{"compound": "silicon-doped BAs (F-43m) with a dopant concentration of 5.7×10²⁰ atoms/cm³ (1.56% of the boron replaced)", "system": "neutral dopants in a periodic supercell, undoped r2SCAN lattice parameters, without SOC", "method": "LAK on r2SCAN geometries", "remark": "not checked against measurements", "doping-induced valence band edge shift (aligned at the host cores) [eV]": -0.025, "spectral weight PKm(k) of the valence band edge state [%]": 100, "Si-projected weight of the valence-band edge [%]": 0.5, "doping-induced conduction band edge shift (aligned at the host cores) [eV]": -0.073, "spectral weight PKm(k) of the conduction band edge state [%]": 98, "CBM weight on Si [%]": 2.9}
{"compound": "pristine C54 TiSi2(001)", "system": "surface Ti atom (bonded to 8 Si, and to N of the adsorbate; 0.1 Å above the adsorbate-free surface's top heavy atom; one of 2 alike) beside intact adsorbed Ti(NMe2)4, θ = 0.64 nm⁻²", "method": "RPBE ΔSCF on r2SCAN+rVV10 geometries", "remark": "its lab check passed, but had no case like this; the thin slab distorts; the surface is metastable, as it has a lower form; partly dissociated, with a bond stretched by over 18%", "Ti 2p3/2 chemical shift referenced to the substrate's own Ti 2p3/2 line [eV]": 0.76}
{"compound": "wurtzite GaN", "space_group": "P63mc", "system": "Sc on Ga's site next to interstitial N, charge +1, spin 1, about Cs symmetry, nucleus: Sc with 6 N at 2.03 to 2.64 Å, part of the defect, 2.12 Å from the atom with the most spin", "method": "r2SCAN on HSE06 geometries", "remark": "not checked against measurements", "CQ(⁴⁵Sc) [MHz]": -40.9}
{"compound": "rutile GeO2", "system": "Fe incorporated on the Ge sublattice (Fe(Ge)), charge +1, spin 3/2, about D2h symmetry, nucleus: Fe with 6 O at 1.84 to 1.88 Å, part of the defect and with the most spin", "method": "DFT-HSE06", "atomic spin population (Voronoi partitioning) [electrons]": 2.872, "s-orbital spin population in the atom's PAW sphere [electrons]": 0.016, "Np↑ − Np↓ in the atom's PAW sphere [electrons]": 0.031, "d contribution to the site's PAW-sphere spin magnetisation [electrons]": 2.811}
{"compound": "Si0.5Ge0.5(100)-(2×1), with one H on each dimer atom", "system": "Si atom (in C4H12NSi; bonded to 2 H and N, and to Si of the surface) of the adsorbed product of the step Si-H* + SiH2(NEt2)2 → Si-SiH2(NEt2)* + HNEt2, coverage 0.82 per nm²", "method": "r2SCAN on r2SCAN+rVV10 geometries", "remark": "one random arrangement of the alloy; the product may have lower forms", "net Bader charge of the silicon atom in the ground state [e]": 2.30, "final-state partial charge on Si from Bader analysis, including the charge of the core hole [e]": 1.27, "extra electrons in the adsorbate's Bader volumes with the core hole relative to the ground state (overestimate of charge transfer)": 1.00}
{"compound": "(111)-oriented germanium in which every top surface atom carries one F atom", "system": "etch step H(g) → H (on the site's neighbour Ge), with the surface's Ge-Ge parted (the first reaction of H• near the Ge-Ge back bond of (*Ge)2GeF2; once the site has reacted with 1 F2), 1.25 nm² slab model", "method": "HSE06-D3(BJ)//r2SCAN+rVV10 with a ωB97M-V cluster correction", "remark": "not checked against measurements; an adsorbed atom starts beneath the surface", "reaction energy from separated reactants to product [eV]": -1.17}
{"compound": "CH2C(O)CHC(CH)O adsorbed on the Ir(100) surface", "method": "r2SCAN+rVV10//rev-vdW-DF2", "remark": "the same calculation in rev-vdW-DF2 missed its lab check", "formation energy taking CH4(g), H2O(g) and H2(g) as reference states [eV]": 4.73}
{"compound": "PdSi", "space_group": "Pnma", "system": "Cl at a vacancy of Si near Si on Pd's site", "method": "DFT-r2SCAN", "Cl offset from the closest perfect-lattice Si site [Å]": 0.93}
{"compound": "SiH2Cl2* → SiH2Cl* + Cl* on Mo3Si(110), Si-terminated, 3.0 CO nm⁻² precoverage", "system": "lateral cell area: 1.35 nm²", "method": "r2SCAN+rVV10//rev-vdW-DF2", "remark": "not checked against measurements; an adsorbed state may be short-lived; it may split as it lands", "surface reaction energy ΔE, each adsorbate in its own cell [eV]": 0.04}
{"compound": "bare W(110)", "system": "ordered monolayer of the thiol C18H38S (R-SH → RS* + ½ H2, R = octadecyl), 3.54 molecules per nm², 1 per cell", "method": "rev-vdW-DF2", "remark": "not checked against measurements", "per-molecule reaction energy ΔEr (from the uncoated surface and gaseous reactant, ΔEr < 0 favorable) [eV]": -3.86, "SAM formation energy per area vs the unfunctionalized surface and gas-phase precursor (favorable when negative) [eV/nm²]": -13.7, "work function of the bare surface [eV]": 5.07}
{"compound": "the gas-phase dissociation WO2(NEt2)2⁻ → WO(NEt2)2⁻ + O", "method": "ωB97M-V//ωB97X-D3(BJ)", "remark": "not checked against measurements", "D(0 K) [eV]": 7.36}
{"compound": "a-GaZnO (Ga:Zn = 5:1)", "system": "O atom (neighbours Ga at 1.90 Å (which has 4 O), Ga at 1.94 Å (4 O), Zn at 2.00 Å (4 O), Zn at 2.22 Å (4 O); 2.38 Å from the defect) at an O vacancy with one H 2.4 Å away (charge -1; as H on metal; the missing O was bonded to 3 Ga; the metals nearest to the vacant site are Ga at 1.5 Å, Ga at 1.7 Å, Ga at 2.1 Å, Ga at 3.1 Å and Zn at 3.4 Å)", "method": "HSE06 ΔSCF on r2SCAN geometries", "remark": "not checked against measurements; a learned potential made the glass; metals trap two of the electrons; without the cell's charged background, about 0.2 eV higher per unit of positive charge", "ΔEB(O 1s) with respect to the pristine-film O average [eV]": -0.69}
{"compound": "polar Pca2₁ phase of ZrO2 with 3.12 cat.% Ge and 3.12 cat.% Sn", "system": "zero pressure, single Zr30GeSnO64 SQS realization, uniform (no nucleation or domain walls) switching via Pbcm with through-plane O displacement past the cations", "method": "DFT (LDA)", "remark": "not checked against measurements", "ferroelectric switching barrier [meV per formula unit]": 131.6, "E_reversed − E_initial (dopants fixed in place) [meV per formula unit]": 1.0, "c-axis spontaneous polarization, half the polarization change on switching [μC/cm²]": 71.3}
{"compound": "Mo", "space_group": "Im-3m", "system": "Ru-O pair (Ru on Mo's site and interstitial O), supercell of 108 sites, d_pair = 1.96 Å, no host neighbors in common, CN(O–Mo) = 4", "method": "PBEsol on rescaled r2SCAN geometries", "remark": "not checked against measurements; the interaction reaches far, so further shells and periodic images may matter", "binding energy of the complex (positive if association is favoured) [eV]": 0.148}
{"compound": "α-cristobalite SiO2(101) with 4.9 single silanols per nm²", "system": "band of the O-H stretch of hydrogen-bonded OH bonded to Ta (one mode per cell) at the reacting site after the step Ta-O-H* + HfCl4 → Ta-O-HfCl3* + HCl (earlier: TaCl5 binds at O-H and loses Cl as HCl, then H2O replaces the grafted group's Cl with OH, releasing HCl (four times)), 1.6 nm² cell", "method": "DFT-PBEsol", "remark": "the product may have lower forms", "avg. bond length (stretching bonds) [Å]": 0.999}
{"compound": "anatase TiO2 with 1 In for Ti and 1 V for Ti in 16 formula units", "system": "lowest arrangement found, stress-free, space group P1", "method": "r2SCAN+rVV10", "remark": "not checked against measurements", "effective coordination number of V": 4.8, "largest V displacement magnitude u_max from ideal positions [Å]": 0.28, "average In bond length [Å]": 2.113, "minimum In bond distance d_min [Å]": 2.046, "effective coordination number of In": 5.9, "largest In displacement magnitude u_max from ideal positions [Å]": 0.05}
{"compound": "thermal ALD of Mo2N on Mo/N-terminated β-Mo2N(001) from MoBr4, then H2, then NH3", "system": "doses: 10 Pa for 2 s then 100 Pa for 10 s then 100 Pa for 10 s, with 5 s purges", "method": "a mean-field microkinetic model on RPBE//rev-vdW-DF2 (worse than guessing on published processes)", "remark": "this model missed its lab check; the model lacks some of a nitride's states, so a lack of growth may be false; growth from the precursor alone may be false; saturation is unsure, as dense layers rebuild the surface; no growth of Mo2N; that may be false, as this functional puts deposition too far uphill", "net Mo atom uptake per ALD cycle at 100 °C [atoms/nm²]": 0.00, "net N atom uptake per ALD cycle at 100 °C [atoms/nm²]": 0.00, "net Mo atom uptake per ALD cycle at 200 °C [atoms/nm²]": 0.00, "net N atom uptake per ALD cycle at 200 °C [atoms/nm²]": 0.00, "net Mo atom uptake per ALD cycle at 300 °C [atoms/nm²]": 0.00, "net N atom uptake per ALD cycle at 300 °C [atoms/nm²]": 0.017}
{"compound": "hydroxylated monoclinic HfO2(001), with 7.6 bridging OH per nm², then modified (added HCl: 5.7 per nm²)", "system": "recoil ejection of Cl from the surface, kick along the outward normal to the Cl atom, which has no covalent bonds to the surface and is outermost, 1.06 nm² cell at 0 K, one trajectory after a recoil of 5.597 eV", "method": "r2SCAN molecular dynamics", "local magnetic moment in the atomic spheres of the Cl at 10.3 fs [μ_B]": 0.00, "local magnetic moment in the atomic spheres of the Cl at 19.3 fs [μ_B]": 0.00, "local magnetic moment in the atomic spheres of the Cl at 29.8 fs [μ_B]": 0.00, "local magnetic moment in the atomic spheres of the Cl at 41.8 fs [μ_B]": 0.00, "local magnetic moment in the atomic spheres of the Cl at 55.3 fs [μ_B]": 0.00}
{"compound": "atomic N adsorbed on bare anatase TiO2(001)", "system": "θ = 0.78 nm⁻²", "method": "r2SCAN+rVV10", "remark": "the real surface's reconstruction is left out; the surface is metastable, as it has a lower form; a bond of the surface opens", "surface preparation energy (distortion to the adsorption geometry) [eV]": 2.84, "ΔE_int of the deformed adsorbate and slab [eV]": -5.70, "nonlocal dispersion component of E_ads [eV]": -0.08, "zero-point vibrational energy difference upon adsorption [eV]": 0.10, "highest harmonic vibrational frequency of the adsorbate [cm-1]": 1398}
{"compound": "4H-SiC", "system": "C–F complex (C(Si)–F(C)), 4H structure, net charge +2, Cs-symmetric geometry", "method": "RPBE at r2SCAN's lattice", "average distance between the defect C atom and 3 neighboring C atoms [Å]": 1.555, "average F–Si bond length over 2 bonds to the defect F [Å]": 1.958}
{"compound": "the reaction Ru(acac)3* → Ru(CH3C(O)CHC(CH2)O)(acac)2* + H* on Ru(10-15) precovered with 4.1 CH3 per nm²", "system": "1.69 nm² cell, acac: acetylacetonate", "method": "rev-vdW-DF2", "breaking C-H bond distance at the TS [Å]": 1.46, "transition-state imaginary-mode wavenumber with immobile slab atoms, sign dropped [cm-1]": 789, "Bader charge on the adsorbate in the transition state (net) [e]": -1.54, "ZPE correction to the forward barrier [eV]": -0.17}
{"compound": "a-InGaZnO4", "system": "reaction In-O + H2S → In-SH + H-O of one molecule with one In-O bond, at one 2.07 Å bond picked for a low transition state and for a low product, with the attacked In bonded to 5 O, and the leaving O to 1 Zn, 2 Ga and 1 In at angles of 93°, 117° and 129° to the bond", "method": "r2SCAN on r2SCAN+rVV10 geometries", "remark": "the same calculation in r2SCAN+rVV10 missed its lab check on reaction energies; a learned potential made the glass; other bonds change too; the search is unsure in glasses with a metal; the molecule splits at another bond first; the attacked bond doesn't fully break", "ΔrE relative to the infinitely separated molecule and glass, negative if exoergic [eV]": 0.03}
{"compound": "one S atom on a free-standing h-BN sheet, one layer thick, with a Stone–Wales bond-rotation defect", "system": "as landed from below on the face-asymmetric relaxed defect (upper side defined)", "method": "r2SCAN+rVV10", "remark": "bonds of the sheet break open; the atom heals the defect", "perpendicular height above the median plane of the sheet [Å]": -1.97, "Bader charge q on the S atom [e]": -1.22, "magnetic moment on S within the projector augmented-wave sphere [μ_B]": 0.00, "minimum guest-to-sheet sulfur–boron distance r_min [Å]": 1.83, "maximum displacement of the membrane atoms [Å]": 0.82, "total m_spin [μ_B]": 0.00}
{"compound": "amorphous phase of In-Ga-Zn-O with 2:3:1 cation stoichiometry", "system": "O atom (bonded to 1 In and 2 Ga; 3.49 Å from the defect) at interstitial H (charge -1; as H on metal; nearest metals Ga at 1.6 Å, In at 1.9 Å, Ga at 2.9 Å, In at 3.3 Å and Ga at 3.4 Å)", "method": "DFT-r2SCAN", "remark": "such values missed their lab check; a learned potential made the glass; usually not the lowest form at this charge; includes a lasting rearrangement of the glass", "electric quadrupole coupling constant C_Q of the O-17 nucleus [MHz]": 2.76, "ηQ": 0.63}